{"formula": "single Ru-for-Co substitution 3.8 Å under the mixed Co–Si termination of CoSi2(110)", "xc": "rev-vdW-DF2", "signed vertical distance of Ru above the clean slab's top atoms [Å]": -3.80, "Δr(Ru) relative to the lattice site [Å]": 0.01, "nearest-neighbor Ru–Si distance [Å]": 2.41, "Ru Bader charge [e]": -1.53, "maximal displacement magnitude among host atoms [Å]": 0.12}
{"formula": "gas-phase reaction SbBr3 + HF → SbFBr2 + HBr", "xc": "ωB97M-V//PBE0-D3(BJ)", "remark": "not checked against measurements", "ΔH_298K for the reaction [kJ mol⁻¹]": 22.2, "G(products) − G(reactants) at 298 K and 1 bar [kJ mol⁻¹]": 18, "G(products) − G(reactants) at 500 K and 1 bar [kJ mol⁻¹]": 14, "G(products) − G(reactants) at 700 K and 1 bar [kJ mol⁻¹]": 10}
{"formula": "regular Ga-O bond near the a-HfO2/a-InGaZnO4 interface", "case": "1.4 Å into the amorphous InGaZnO4 from interface 1, total charge 0, reaction: among the atoms of Ga-O + HF, a step that breaks Ga-O, In-O, In-O, In-O, In-F, In-O, In-O, Zn-O, Zn-O, O-Hf, O-Hf and Hf-O and forms Ga-F, Ga-O, Ga-O, Ga-O, In-O, In-O, In-O, In-O, Zn-O, O-Hf, Hf-O, Hf-O and Hf-H", "xc": "r2SCAN", "remark": "one path at one site in one model; a more direct path may be much lower; may include a change elsewhere in the stack; not checked against measurements", "ΔE_TS vs. neutral site + HF(g) [eV]": 0.18}
{"formula": "cubic strontium titanium trioxide", "sg": "#221", "case": "P dopant on a Ti site (PTi), at the chemical-potential limit giving the lowest formation energy, Δμ(P) = -0.18 eV, Δμ(Ti) = -2.47 eV (elemental references)", "xc": "r2SCAN with HSE06 band edges", "remark": "not checked against measurements", "formation energy at the VBM for charge state +1 [eV]": -0.20, "midgap formation energy [eV]": 1.46}